Relaxed structures from a DFT study of an adlayer of CH3O on Al-terminated D023-ZrAl3(110)

They can include metastable forms and reference structures, such as a clean host or a free molecule. Learned potentials proposed many of the starting structures, and made any amorphous part.

A slab (Al66C16H48O16Zr18), relaxed in rev-vdW-DF2 with the first 48 atoms held:
164
Lattice="12.1265 0 0 -0.2084 12.1247 0 0 0 27.5" pbc="T T F"
Al 6.063 0 6
Al 0.993 1.01 6
Al 8.05 2.021 6
Al 2.979 3.031 6
Al 10.036 4.042 6
Al 4.966 5.052 6
Al -0.104 6.062 6
Al 6.952 7.073 6
Al 1.882 8.083 6
Al 8.938 9.094 6
Al 3.869 10.104 6
Al 10.925 11.114 6
Al 3.529 0.505 7.417
Zr 10.662 1.439 7.417
Zr 5.437 2.602 7.417
Al 0.444 3.537 7.417
Al 7.502 4.546 7.417
Zr 2.508 5.481 7.417
Zr 9.41 6.644 7.417
Al 4.416 7.579 7.417
Al 11.474 8.588 7.417
Zr 6.481 9.523 7.417
Zr 1.256 10.685 7.417
Al 8.389 11.62 7.417
Al 6.063 0 8.834
Al 0.993 1.01 8.834
Al 8.05 2.021 8.834
Al 2.979 3.031 8.834
Al 10.036 4.042 8.834
Al 4.966 5.052 8.834
Al -0.104 6.062 8.834
Al 6.952 7.073 8.834
Al 1.882 8.083 8.834
Al 8.938 9.094 8.834
Al 3.869 10.104 8.834
Al 10.925 11.114 8.834
Zr 3.451 0.581 10.25
Al 10.584 1.516 10.25
Al 5.515 2.525 10.25
Zr 0.522 3.46 10.25
Zr 7.423 4.623 10.25
Al 2.43 5.558 10.25
Al 9.488 6.567 10.25
Zr 4.495 7.502 10.25
Zr 11.396 8.665 10.25
Al 6.403 9.599 10.25
Al 1.334 10.608 10.25
Zr 8.467 11.543 10.25
Al 11.999 6.035 11.629
Al 1.837 8.071 11.636
Al 3.859 10.075 11.603
Al 6.051 0.006 11.704
Al 8.061 2.035 11.746
Al 2.977 3.049 11.656
Al 10.024 4.04 11.68
Al 6.97 7.105 11.694
Al 10.929 11.123 11.685
Al 1.021 1.02 11.76
Al 4.989 5.096 11.771
Al 8.957 9.132 11.8
Zr 10.674 1.445 12.988
Zr 5.391 2.58 13.021
Al 3.53 0.444 13.104
Al 7.483 4.587 13.139
Zr 2.511 5.44 13.055
Zr 9.389 6.636 13.075
Al 4.35 7.637 13.125
Zr 6.458 9.59 13.104
Zr 1.216 10.687 13.085
Al 0.5 3.474 13.169
Al 11.443 8.624 13.169
Al 8.293 11.742 13.244
Al -0.087 6.037 14.393
Al 6.807 7.192 14.439
Al 3.66 9.993 14.358
Al 2.942 2.896 14.542
Al 10.038 3.892 14.506
Al 1.853 7.986 14.48
Al 10.799 11.192 14.498
Al 5.321 4.535 15.04
Al 7.266 2.628 15.157
O 5.132 10.831 15.189
Al 5.335 0.649 15.254
O 8.583 7.39 15.269
O 0.463 11.69 15.277
Al 0.094 1.416 15.376
Al 8.297 9.324 15.385
O 3.511 4.527 15.475
O 11.182 4.899 15.671
O 5.846 6.22 15.723
O 1.768 2.233 15.846
O 0.672 7.169 15.754
O 2.944 8.822 15.841
O 9.966 10.184 15.838
O 8.894 3.169 15.864
O 7.07 1.004 15.995
H 11.074 8.245 16.152
H 8.415 5.6 16.283
H 2.293 11.727 16.259
O 6.245 3.68 16.443
H 3.259 6.351 16.382
C 8.886 6.581 16.427
H 1.351 10.21 16.417
C 1.288 11.295 16.395
H 1.861 5.265 16.458
C 2.944 5.316 16.535
H 9.961 6.45 16.493
H 5.519 9.239 16.455
C 5.285 10.304 16.533
H 9.055 0.744 16.559
H 7.845 11.402 16.563
O 4.374 0.802 16.746
C 11.976 7.894 16.67
C 8.056 0.346 16.795
O 11.502 1.372 17.007
C 11.58 4.673 17.027
H 6.105 10.813 17.034
C 5.929 6.504 17.134
H 0.385 8.767 17.06
O 7.828 9.153 17.093
H 4.366 10.471 17.094
C 2.106 2.383 17.24
H 11.756 3.604 17.189
C 2.963 8.579 17.25
C 10.295 10.372 17.23
H 3.153 2.686 17.317
C 8.964 3.23 17.302
H 0.362 5.241 17.25
H 8.506 7.081 17.326
H 6.244 7.545 17.265
H 11.33 10.705 17.317
H 0.858 11.673 17.334
H 3.276 4.95 17.522
H 11.702 7.257 17.527
H 2.262 7.771 17.501
H 9.935 2.854 17.622
H 6.667 5.851 17.613
H 4.957 6.341 17.613
H 3.965 8.289 17.594
H 8.189 2.598 17.741
H 1.46 3.135 17.711
H 8.805 4.258 17.661
H 10.798 5.02 17.722
H 9.651 11.132 17.685
H 1.992 1.431 17.766
C 5.884 3.384 17.786
H 10.166 9.429 17.774
H 2.659 9.481 17.814
H 7.837 0.482 17.871
H 4.807 3.545 17.947
H 6.103 2.334 18.012
C 4.455 0.516 18.106
H 5.469 0.215 18.44
C 11.531 1.252 18.392
C 7.6 9.369 18.437
H 3.557 11.817 18.397
H 6.435 4.023 18.5
H 4.162 1.388 18.724
H 6.53 9.219 18.705
H 0.146 0.512 18.761
H 10.543 0.929 18.78
H 7.865 10.393 18.773
H 11.773 2.212 18.898
H 8.184 8.665 19.069

A slab (Al66C17H51O17Zr18), relaxed in rev-vdW-DF2 with the first 48 atoms held:
169
Lattice="12.1265 0 0 -0.2084 12.1247 0 0 0 27.5" pbc="T T F"
Al 6.063 0 6
Al 0.993 1.01 6
Al 8.05 2.021 6
Al 2.979 3.031 6
Al 10.036 4.042 6
Al 4.966 5.052 6
Al -0.104 6.062 6
Al 6.952 7.073 6
Al 1.882 8.083 6
Al 8.938 9.094 6
Al 3.869 10.104 6
Al 10.925 11.114 6
Al 3.529 0.505 7.417
Zr 10.662 1.439 7.417
Zr 5.437 2.602 7.417
Al 0.444 3.537 7.417
Al 7.502 4.546 7.417
Zr 2.508 5.481 7.417
Zr 9.41 6.644 7.417
Al 4.416 7.579 7.417
Al 11.474 8.588 7.417
Zr 6.481 9.523 7.417
Zr 1.256 10.685 7.417
Al 8.389 11.62 7.417
Al 6.063 0 8.834
Al 0.993 1.01 8.834
Al 8.05 2.021 8.834
Al 2.979 3.031 8.834
Al 10.036 4.042 8.834
Al 4.966 5.052 8.834
Al -0.104 6.062 8.834
Al 6.952 7.073 8.834
Al 1.882 8.083 8.834
Al 8.938 9.094 8.834
Al 3.869 10.104 8.834
Al 10.925 11.114 8.834
Zr 3.451 0.581 10.25
Al 10.584 1.516 10.25
Al 5.515 2.525 10.25
Zr 0.522 3.46 10.25
Zr 7.423 4.623 10.25
Al 2.43 5.558 10.25
Al 9.488 6.567 10.25
Zr 4.495 7.502 10.25
Zr 11.396 8.665 10.25
Al 6.403 9.599 10.25
Al 1.334 10.608 10.25
Zr 8.467 11.543 10.25
Al -0.103 6.028 11.627
Al 1.833 8.058 11.64
Al 5.85 12.113 11.598
Al 8.042 1.998 11.66
Al 3.024 3.067 11.652
Al 9.994 4.029 11.652
Al 6.969 7.113 11.68
Al 3.843 10.08 11.676
Al 10.939 11.151 11.683
Al 1.029 1.061 11.794
Al 4.988 5.093 11.775
Al 8.983 9.124 11.792
Al 3.568 0.412 13.047
Zr 10.666 1.445 13.089
Zr 5.428 2.576 13.064
Zr 9.388 6.634 13.079
Al 4.311 7.719 13.128
Al 11.486 8.572 13.121
Zr 6.478 9.582 13.056
Zr 1.244 10.693 13.062
Al 0.401 3.605 13.159
Zr 2.566 5.435 13.158
Al 8.47 11.579 13.193
Al 7.366 4.642 13.283
Al 6.22 0.046 14.319
Al 2.723 2.629 14.343
Al 11.966 6.041 14.442
Al 6.788 7.195 14.433
Al 8.048 2.14 14.503
Al 10.023 4.09 14.549
Al 1.908 8.148 14.465
Al 10.995 11.054 14.508
Al 3.099 10.569 15.104
O 4.991 10.754 15.141
O 4.445 2.805 15.196
O 3.475 5.089 15.24
O 8.573 7.474 15.237
O 11.525 0.612 15.373
Al 5.249 4.575 15.444
Al 8.291 9.365 15.389
O 0.66 7.266 15.622
O 7.247 0.846 15.722
O 1.885 1.915 15.83
O 8.771 3.345 15.828
O 5.968 6.312 15.822
O 9.921 10.241 15.796
H 4.432 0.888 15.926
O 11.244 4.896 15.877
Al 1.253 0.155 15.972
H 9.633 1.057 16.038
O 2.822 8.918 15.996
H 10.987 8.179 16.069
H 5.282 9 16.195
C 10.666 1.238 16.342
C 4.653 1.897 16.286
H 10.874 2.314 16.33
H 1.106 3.757 16.307
H 8.384 5.708 16.275
C 3.035 5.749 16.422
H 9.976 6.491 16.368
C 8.907 6.663 16.382
H 3.385 6.785 16.386
C 5.368 10.077 16.365
H 1.943 5.747 16.475
C -0.138 8.061 16.499
H 5.68 1.975 16.629
H 0.303 9.061 16.583
H 6.391 10.319 16.614
O 2.728 11.58 16.622
C 1.549 2.899 16.823
C 7.541 0.374 17.044
H 7.857 11.536 16.999
H 3.977 2.147 17.107
O 5.621 4.179 17.128
O 7.961 9.238 17.148
C 8.583 3.417 17.243
C 6.018 6.781 17.189
H 6.448 7.784 17.191
C 10.324 10.347 17.179
H 4.709 10.376 17.184
H 11.356 10.704 17.209
H 10.859 0.839 17.343
C 11.418 4.891 17.296
H 3.44 5.259 17.323
H 8.611 7.18 17.301
H 2.451 3.224 17.368
C 2.642 8.743 17.404
H 0.845 2.459 17.538
H 7.561 3.115 17.489
H 11.929 7.597 17.498
H 6.604 0.244 17.612
H 8.167 1.089 17.584
H 8.715 4.444 17.608
H 0.29 5.275 17.561
H 5.013 6.799 17.627
H 2.148 7.786 17.612
O 0.687 0.239 17.664
H 11.32 3.875 17.7
H 10.238 9.379 17.686
H 9.692 11.071 17.707
H 9.312 2.778 17.772
H 10.671 5.528 17.801
H 6.644 6.115 17.792
H 2.017 9.548 17.816
H 4.515 0.023 17.879
H 3.617 8.747 17.92
C 3.232 11.918 17.917
H 2.913 0.677 18.295
C 5.32 3.883 18.439
C 7.658 9.386 18.486
H 3.082 11.094 18.633
H 5.681 2.874 18.738
H 4.23 3.897 18.66
H 6.623 9.758 18.652
C 0.36 11.869 18.947
H 7.736 8.419 19.029
H 8.336 10.098 19.004
H 0.657 10.801 19.043
H 5.792 4.608 19.138
H 11.437 11.935 19.312
H 1.19 0.312 19.67

A slab (Al66C17H51O17Zr18), relaxed in rev-vdW-DF2 with the first 48 atoms held:
169
Lattice="12.1265 0 0 -0.2084 12.1247 0 0 0 27.5" pbc="T T F"
Al 6.063 0 6
Al 0.993 1.01 6
Al 8.05 2.021 6
Al 2.979 3.031 6
Al 10.036 4.042 6
Al 4.966 5.052 6
Al -0.104 6.062 6
Al 6.952 7.073 6
Al 1.882 8.083 6
Al 8.938 9.094 6
Al 3.869 10.104 6
Al 10.925 11.114 6
Al 3.529 0.505 7.417
Zr 10.662 1.439 7.417
Zr 5.437 2.602 7.417
Al 0.444 3.537 7.417
Al 7.502 4.546 7.417
Zr 2.508 5.481 7.417
Zr 9.41 6.644 7.417
Al 4.416 7.579 7.417
Al 11.474 8.588 7.417
Zr 6.481 9.523 7.417
Zr 1.256 10.685 7.417
Al 8.389 11.62 7.417
Al 6.063 0 8.834
Al 0.993 1.01 8.834
Al 8.05 2.021 8.834
Al 2.979 3.031 8.834
Al 10.036 4.042 8.834
Al 4.966 5.052 8.834
Al -0.104 6.062 8.834
Al 6.952 7.073 8.834
Al 1.882 8.083 8.834
Al 8.938 9.094 8.834
Al 3.869 10.104 8.834
Al 10.925 11.114 8.834
Zr 3.451 0.581 10.25
Al 10.584 1.516 10.25
Al 5.515 2.525 10.25
Zr 0.522 3.46 10.25
Zr 7.423 4.623 10.25
Al 2.43 5.558 10.25
Al 9.488 6.567 10.25
Zr 4.495 7.502 10.25
Zr 11.396 8.665 10.25
Al 6.403 9.599 10.25
Al 1.334 10.608 10.25
Zr 8.467 11.543 10.25
Al 8.046 1.988 11.608
Al 3.02 3.048 11.62
Al 12.013 6.03 11.629
Al 3.858 10.079 11.648
Al 10.007 4.016 11.684
Al 6.998 7.122 11.656
Al 1.873 8.053 11.727
Al 10.965 11.147 11.668
Al 5.806 12.102 11.691
Al 1.045 1.059 11.806
Al 5.053 5.084 11.776
Al 8.999 9.148 11.827
Zr 5.473 2.578 13.048
Zr 10.687 1.446 13.113
Al 7.593 4.501 13.089
Zr 2.597 5.431 13.086
Zr 9.441 6.647 13.114
Al 4.486 7.566 13.104
Zr 6.482 9.549 13.107
Zr 1.294 10.68 13.071
Al 3.497 0.551 13.169
Al 0.47 3.555 13.162
Al 11.572 8.514 13.168
Al 8.445 11.626 13.172
Al 8.289 2.273 14.366
Al 2.878 2.991 14.391
Al 0.091 6.181 14.375
Al 6.883 6.918 14.376
Al 4.007 10.353 14.395
Al 10.925 10.918 14.402
O 6.608 1.48 14.923
O 10.635 5.343 15.066
Al 2.427 7.393 15.093
Al 6.455 11.696 15.157
Al 10.697 3.449 15.289
O 7.02 8.64 15.35
O 2.685 9.237 15.27
Al 1.19 0.322 15.385
O 11.391 0.444 15.352
Al 8.935 8.483 15.462
H 5.951 3.31 15.608
Al 4.17 5.33 15.649
O 1.992 1.993 15.692
O 5.947 5.968 15.688
O 10.086 9.955 15.764
H 4.835 1.927 15.908
C 5.881 2.252 15.908
O 4.723 11.39 15.864
O 8.923 3.04 15.999
O 0.762 7.014 15.985
H 9.015 5.998 16.142
H 5.123 8.515 16.166
H 9.561 0.463 16.34
H 7.535 4.789 16.297
C 10.08 5.873 16.292
H 10.533 6.846 16.489
C 6.136 8.779 16.493
C 10.623 0.584 16.581
O 3.488 6.84 16.564
C 6.83 5.507 16.733
C 2.447 9.541 16.669
O 7.327 11.873 16.686
O 11.612 3.506 16.812
H 11.337 8.618 16.802
H 11.892 10.301 16.752
H 2.151 10.582 16.759
H 6.318 2.136 16.904
C 11.005 9.664 16.853
H 6.164 9.805 16.86
H 10.838 1.565 17.002
O 4.275 4.219 17.026
H 1.624 8.918 17.042
C 2.069 2.445 17.058
H 2.062 3.538 17.065
H 10.273 5.195 17.127
O 1.01 12.012 17.106
H 3.588 0.076 17.241
H 7.378 6.362 17.153
O 8.739 8.162 17.21
H 3.358 9.344 17.24
C 4.39 11.775 17.212
H 1.45 5.517 17.283
C 0.835 6.43 17.298
H 6.476 8.115 17.293
H 10.724 11.946 17.298
C 8.606 2.76 17.379
H 8.162 1.759 17.456
H 2.998 2.077 17.51
H 6.249 5.021 17.517
H 5.328 0.385 17.57
H 1.218 2.06 17.611
H 11.964 6.173 17.658
H 7.904 3.507 17.777
H 10.511 9.859 17.813
H 8.189 10.323 17.785
H 4.436 10.906 17.888
C 7.695 11.302 17.909
H 9.511 2.789 17.988
C 3.777 6.95 17.961
H 1.272 7.154 18
H 4.862 6.866 18.123
C 11.637 3.576 18.201
C 4.383 3.916 18.377
H 3.444 7.913 18.367
H 8.401 11.971 18.443
H 4.83 2.912 18.528
H 3.275 6.153 18.524
C 9.142 7.751 18.467
C 1.017 11.851 18.477
H 0.488 3.947 18.564
H 10.868 4.257 18.626
H 10.245 7.678 18.584
H 6.824 11.159 18.583
H 11.483 2.585 18.682
H 8.731 6.75 18.731
H 1.352 10.83 18.768
H 3.395 3.902 18.885
H 5.013 4.633 18.944
H 0.007 11.992 18.917
H 1.905 0.442 18.986
H 8.786 8.455 19.249

A slab (Al66C17H51O17Zr18), relaxed in rev-vdW-DF2 with the first 48 atoms held:
169
Lattice="12.1265 0 0 -0.2084 12.1247 0 0 0 27.5" pbc="T T F"
Al 6.063 0 6
Al 0.993 1.01 6
Al 8.05 2.021 6
Al 2.979 3.031 6
Al 10.036 4.042 6
Al 4.966 5.052 6
Al -0.104 6.062 6
Al 6.952 7.073 6
Al 1.882 8.083 6
Al 8.938 9.094 6
Al 3.869 10.104 6
Al 10.925 11.114 6
Al 3.529 0.505 7.417
Zr 10.662 1.439 7.417
Zr 5.437 2.602 7.417
Al 0.444 3.537 7.417
Al 7.502 4.546 7.417
Zr 2.508 5.481 7.417
Zr 9.41 6.644 7.417
Al 4.416 7.579 7.417
Al 11.474 8.588 7.417
Zr 6.481 9.523 7.417
Zr 1.256 10.685 7.417
Al 8.389 11.62 7.417
Al 6.063 0 8.834
Al 0.993 1.01 8.834
Al 8.05 2.021 8.834
Al 2.979 3.031 8.834
Al 10.036 4.042 8.834
Al 4.966 5.052 8.834
Al -0.104 6.062 8.834
Al 6.952 7.073 8.834
Al 1.882 8.083 8.834
Al 8.938 9.094 8.834
Al 3.869 10.104 8.834
Al 10.925 11.114 8.834
Zr 3.451 0.581 10.25
Al 10.584 1.516 10.25
Al 5.515 2.525 10.25
Zr 0.522 3.46 10.25
Zr 7.423 4.623 10.25
Al 2.43 5.558 10.25
Al 9.488 6.567 10.25
Zr 4.495 7.502 10.25
Zr 11.396 8.665 10.25
Al 6.403 9.599 10.25
Al 1.334 10.608 10.25
Zr 8.467 11.543 10.25
Al 9.994 4.029 11.649
Al 12.021 6.026 11.626
Al 1.832 8.063 11.628
Al 5.844 12.118 11.586
Al 8.045 1.997 11.654
Al 3.012 3.045 11.697
Al 6.969 7.118 11.676
Al 3.845 10.099 11.683
Al 10.944 11.141 11.688
Al 1.019 1.043 11.782
Al 4.986 5.089 11.771
Al 8.984 9.122 11.791
Al 3.508 0.482 13.099
Zr 10.673 1.439 13.078
Zr 5.446 2.577 13.069
Zr 2.536 5.464 13.09
Zr 9.39 6.634 13.086
Al 4.301 7.726 13.119
Al 11.495 8.561 13.12
Zr 6.477 9.601 13.059
Zr 1.262 10.676 13.059
Al 0.424 3.587 13.172
Al 8.487 11.569 13.197
Al 7.371 4.652 13.279
Al 6.249 0.098 14.275
Al 11.983 6.053 14.447
Al 6.765 7.222 14.398
Al 8.064 2.171 14.487
Al 2.864 2.897 14.494
Al 10.057 4.098 14.543
Al 1.916 8.124 14.467
Al 11.01 11.02 14.511
Al 3.142 10.504 15.086
O 5.039 10.785 15.069
O 3.419 4.836 15.228
O 8.54 7.433 15.237
O 11.579 0.629 15.264
O 4.615 2.749 15.285
Al 5.319 4.562 15.443
Al 8.309 9.339 15.379
O 0.66 7.277 15.643
O 7.279 0.892 15.719
O 5.812 6.375 15.725
O 1.968 1.968 15.836
O 8.811 3.362 15.822
O 9.93 10.241 15.83
Al 1.324 0.18 15.865
H 9.702 1.151 15.855
O 11.28 4.921 15.904
O 2.926 8.838 15.995
H 4.474 0.879 16.131
C 10.72 1.238 16.237
H 3.263 6.609 16.235
H 10.923 8.01 16.175
H 10.989 2.296 16.331
H 8.076 5.742 16.333
H 9.79 6.209 16.314
C 4.729 1.899 16.435
H 1.053 3.726 16.382
H 1.836 5.563 16.361
C 2.926 5.575 16.354
C 8.775 6.584 16.384
C 5.421 10.536 16.44
C 11.964 8.045 16.521
H 0.165 9.092 16.492
H 6.463 10.244 16.476
O 2.752 11.531 16.596
H 5.741 1.962 16.827
H 4.824 9.709 16.833
C 1.499 2.854 16.867
H 5.879 8.047 16.929
C 7.703 0.444 17.017
C 5.747 6.968 17.039
H 5.254 11.436 17.031
H 7.847 11.533 16.969
O 5.74 4.285 17.136
O 7.914 9.187 17.119
H 10.801 0.735 17.202
H 4.026 2.226 17.209
C 8.653 3.433 17.24
C 10.291 10.322 17.233
C 11.452 4.954 17.323
H 3.311 5.155 17.298
H 8.625 7.164 17.302
H 11.317 10.693 17.315
H 8.51 1.068 17.399
C 2.641 8.676 17.389
O 0.679 0.105 17.533
H 0.748 2.349 17.476
H 7.654 3.083 17.515
H 2.33 3.166 17.524
H 4.786 6.752 17.514
H 8.748 4.466 17.598
H 0.322 5.343 17.584
H -0.092 7.663 17.553
H 2.264 7.663 17.582
H 6.868 0.508 17.736
H 6.542 6.567 17.678
H 10.189 9.341 17.709
H 1.882 9.394 17.725
H 9.421 2.828 17.755
H 11.35 3.948 17.756
H 10.707 5.606 17.811
H 9.624 11.023 17.752
H 3.554 8.821 17.991
C 3.012 11.667 17.998
H 3.238 0.608 18.273
H 3.974 11.222 18.277
C 7.562 9.332 18.443
C 5.439 4.065 18.464
H 6.58 9.841 18.573
H 2.231 11.179 18.59
H 4.349 3.96 18.662
C 0.386 0.405 18.846
H 11.692 1.155 18.945
H 5.91 3.135 18.852
H 7.473 8.348 18.95
H 8.302 9.926 19.021
H 5.799 4.897 19.107
H 1.253 0.82 19.403
H -0.159 11.629 19.402

A slab (Al66C17H51O17Zr18), relaxed in rev-vdW-DF2 with the first 48 atoms held:
169
Lattice="12.1265 0 0 -0.2084 12.1247 0 0 0 27.5" pbc="T T F"
Al 6.063 0 6
Al 0.993 1.01 6
Al 8.05 2.021 6
Al 2.979 3.031 6
Al 10.036 4.042 6
Al 4.966 5.052 6
Al -0.104 6.062 6
Al 6.952 7.073 6
Al 1.882 8.083 6
Al 8.938 9.094 6
Al 3.869 10.104 6
Al 10.925 11.114 6
Al 3.529 0.505 7.417
Zr 10.662 1.439 7.417
Zr 5.437 2.602 7.417
Al 0.444 3.537 7.417
Al 7.502 4.546 7.417
Zr 2.508 5.481 7.417
Zr 9.41 6.644 7.417
Al 4.416 7.579 7.417
Al 11.474 8.588 7.417
Zr 6.481 9.523 7.417
Zr 1.256 10.685 7.417
Al 8.389 11.62 7.417
Al 6.063 0 8.834
Al 0.993 1.01 8.834
Al 8.05 2.021 8.834
Al 2.979 3.031 8.834
Al 10.036 4.042 8.834
Al 4.966 5.052 8.834
Al -0.104 6.062 8.834
Al 6.952 7.073 8.834
Al 1.882 8.083 8.834
Al 8.938 9.094 8.834
Al 3.869 10.104 8.834
Al 10.925 11.114 8.834
Zr 3.451 0.581 10.25
Al 10.584 1.516 10.25
Al 5.515 2.525 10.25
Zr 0.522 3.46 10.25
Zr 7.423 4.623 10.25
Al 2.43 5.558 10.25
Al 9.488 6.567 10.25
Zr 4.495 7.502 10.25
Zr 11.396 8.665 10.25
Al 6.403 9.599 10.25
Al 1.334 10.608 10.25
Zr 8.467 11.543 10.25
Al 8.047 1.988 11.608
Al 3.02 3.048 11.62
Al 12.013 6.031 11.629
Al 3.859 10.079 11.648
Al 10.007 4.016 11.685
Al 6.998 7.122 11.656
Al 1.873 8.053 11.727
Al 10.965 11.148 11.669
Al 5.806 12.103 11.691
Al 1.045 1.059 11.806
Al 5.054 5.084 11.776
Al 9 9.148 11.827
Zr 5.473 2.579 13.047
Zr 10.687 1.448 13.113
Al 7.592 4.502 13.089
Zr 2.598 5.432 13.085
Zr 9.442 6.648 13.114
Al 4.488 7.567 13.103
Zr 6.483 9.55 13.107
Zr 1.295 10.681 13.072
Al 3.498 0.552 13.169
Al 0.472 3.554 13.162
Al 11.572 8.514 13.168
Al 8.446 11.628 13.171
Al 8.287 2.276 14.367
Al 2.884 2.992 14.391
Al 0.092 6.181 14.373
Al 6.885 6.92 14.375
Al 4.008 10.354 14.393
Al 10.926 10.921 14.402
O 6.607 1.482 14.925
O 10.636 5.345 15.066
Al 2.429 7.394 15.089
Al 6.455 11.698 15.156
Al 10.698 3.451 15.289
O 7.022 8.643 15.349
O 2.681 9.239 15.263
Al 1.191 0.326 15.385
O 11.392 0.448 15.351
Al 8.936 8.486 15.461
H 5.975 3.308 15.648
Al 4.173 5.332 15.648
O 1.994 1.995 15.691
O 5.95 5.972 15.689
O 10.086 9.959 15.763
H 4.839 1.936 15.915
C 5.89 2.245 15.924
O 4.723 11.39 15.862
O 8.924 3.045 15.998
O 0.764 7.015 15.983
H 9.02 6.002 16.145
H 5.125 8.518 16.166
H 9.562 0.463 16.34
H 7.54 4.798 16.301
C 10.085 5.878 16.293
H 10.538 6.85 16.487
C 6.137 8.783 16.493
C 10.623 0.588 16.58
O 3.491 6.845 16.559
C 6.832 5.515 16.735
C 2.44 9.544 16.662
H 2.145 10.586 16.75
O 7.328 11.872 16.685
O 11.615 3.508 16.81
H 11.339 8.624 16.801
H 11.89 10.309 16.753
H 6.324 2.097 16.918
C 11.004 9.669 16.852
H 6.166 9.808 16.859
H 10.835 1.571 17
O 4.276 4.228 17.028
H 1.614 8.923 17.032
C 2.074 2.448 17.056
H 2.067 3.541 17.062
H 10.279 5.2 17.129
O 1.009 12.017 17.107
H 3.586 0.071 17.241
H 7.377 6.371 17.154
O 8.741 8.163 17.209
H 3.348 9.345 17.235
C 4.388 11.77 17.212
H 1.456 5.519 17.28
C 0.84 6.431 17.296
H 6.477 8.119 17.293
H 10.727 11.952 17.299
C 8.609 2.766 17.379
H 8.184 1.758 17.461
H 3.005 2.082 17.507
H 6.252 5.028 17.519
H 5.326 0.377 17.575
H 1.225 2.063 17.611
H 11.97 6.172 17.657
H 7.889 3.502 17.769
H 10.509 9.862 17.813
H 8.191 10.323 17.783
H 4.433 10.897 17.884
C 7.697 11.302 17.907
H 9.511 2.819 17.989
C 3.781 6.957 17.956
H 1.277 7.155 17.997
H 4.865 6.866 18.118
C 11.643 3.578 18.199
C 4.384 3.924 18.379
H 3.455 7.924 18.359
H 8.403 11.971 18.441
H 4.831 2.919 18.529
H 3.274 6.164 18.521
C 9.146 7.757 18.467
C 1.02 11.852 18.477
H 0.496 3.945 18.561
H 10.877 4.262 18.626
H 10.249 7.676 18.58
H 6.827 11.158 18.582
H 11.485 2.587 18.68
H 8.729 6.761 18.738
H 1.363 10.832 18.764
H 3.396 3.91 18.886
H 5.014 4.64 18.946
H 0.011 11.983 18.92
H 1.904 0.446 18.988
H 8.799 8.469 19.246
